First-principles data

HSE06 predicts that Nb3AsP2 (010) (Fdd2) (d_slab = 14.3 Å) has an ionization potential of 3.9 eV. r2SCAN predicts that the (110) surface of CdZnS2 (Pmc21) (3.4 Å film) has an ionization potential of 6.1 eV. r2SCAN+SOC predicts that a neutral cesium-site vacancy (V_Cs) in Cs2BaSn2S4 (C2/m) (27 atoms per supercell, pure elements as reference) (remark: doubtful: it includes the strain energy of another functional's geometry) has a defect formation energy of 2.4 eV. HSE06 predicts that a bismuth-on-selenium substitution (Bi_Se) in B3 beryllium selenide (sublattice concentration 1/27) (remark: doubtful: it includes the strain energy of another functional's geometry) has a substitution energy of 4.6 eV.